Simulation summary

amorphous SiO2 with 4.1 OH/nm², band of the rock of CH3 bonded to O (4 modes per cell) at the reacting site after the step O-H* + Si(nPr)(OMe)3 → O-Si(nPr)(OMe)2* + MeOH, lateral cell size 1.5 nm² by r2SCAN+rVV10 (remark: such values missed their lab check in r2SCAN+rVV10; one small patch, and a learned potential made the glass; the product may have lower forms) → harmonic wavenumber of the band's lowest mode 1175 cm-1, harmonic wavenumber of the band's highest mode 1212 cm-1
H-terminated diamond(111) (one H per surface C atom), band of the C-H stretch of CH bonded to three C (5 modes per cell) at the reacting site before the step C-H* + MoO2Cl2 → C-MoO2Cl* + HCl, lateral cell size 0.9 nm² by r2SCAN+rVV10 → harmonic wavenumber of the band's lowest mode 2915 cm-1, harmonic wavenumber of the band's highest mode 2930 cm-1
H-passivated Si(100)-2×1 surface made up of H–Si–Si–H dimers, band of the umbrella of CH3 bonded to N (4 modes per cell) at the reacting site after the step Si-H* + HfCp(NMe2)3 → Si-Hf(C5H5)(NMe2)2* + HNMe2, lateral cell size 1.2 nm² by r2SCAN+rVV10 (remark: the product may have lower forms) → harmonic wavenumber of the band's lowest mode 1418 cm-1, harmonic wavenumber of the band's highest mode 1448 cm-1
β-Si3N4(0001) with 6.0 NH2/nm² and 6.0 NH/nm², band of the scissor of NH2 bonded to Si (6 modes per cell) at the reacting site after the step N-MoF5* + N2H4 → N-MoF4(NHNH2)* + HF (earlier: MoF6 binds at N-H and loses F as HF; one surface proton had also moved), lateral cell size 1.5 nm² by r2SCAN+rVV10 (remark: such values missed their lab check in r2SCAN+rVV10; the product may have lower forms) → harmonic wavenumber of the band's lowest mode 1530 cm-1, harmonic wavenumber of the band's highest mode 1593 cm-1, harmonic wavenumber (as seen by a field normal to the surface) 1562 cm-1, harmonic wavenumber (as seen by a field parallel to the surface) 1576 cm-1
aminated monoclinic HfO2(001), with 3.8 bridging NH2 and 3.8 bridging OH per nm², band of the O-H stretch of hydrogen-bonded OH bonded to two Hf (4 modes per cell), 1.1 nm² cell by r2SCAN+rVV10 (remark: such values missed their lab check in r2SCAN+rVV10) → harmonic wavenumber of the band's lowest mode 3061 cm-1, harmonic wavenumber of the band's highest mode 3078 cm-1
dimerized 2×1 (100) surface of Si0.5Ge0.5 with one hydrogen atom chemisorbed on each dimer atom, band of the bend of GeH bonded to Ge and two Si (2 modes per cell) at the reacting site after the step Si-H* + HfCl4 → Si-HfCl3* + HCl, lateral cell size 1.2 nm² by r2SCAN+rVV10 (remark: one random arrangement of the alloy; the product may have lower forms) → harmonic wavenumber of the band's lowest mode 562 cm-1, harmonic wavenumber of the band's highest mode 568 cm-1
hydroxylated wurtzite ZnO(10-10) surface with 3.0 terminal OH, 3.0 bridging OH and 3.0 adsorbed H2O per nm², band of the bend of OH bonded to Zn (mixed with the torsion of OH2 bonded to Zn; 4 modes per cell), lateral cell size 1.3 nm² by r2SCAN+rVV10 (remark: such values missed their lab check in r2SCAN+rVV10) → harmonic wavenumber of the band's lowest mode 712 cm-1, harmonic wavenumber of the band's highest mode 730 cm-1
hydroxylated α-Al2O3(0001), with 15.3 bridging OH per nm², band of the bend of OH bonded to two Al (the 3rd highest in wavenumber of 4 such; 2 modes per cell) at the reacting site before the step O-H* + O-MoF5* → (O)2MoF4* + HF (earlier: MoF6 binds at O-H and loses F as HF), 1.4 nm² cell by r2SCAN+rVV10 (remark: such values missed their lab check in r2SCAN+rVV10; less sure, as it couples to atoms that were held) → harmonic wavenumber of the band's lowest mode 772 cm-1, harmonic wavenumber of the band's highest mode 800 cm-1, harmonic wavenumber (as seen by a field normal to the surface) 776 cm-1, harmonic wavenumber (as seen by a field parallel to the surface) 794 cm-1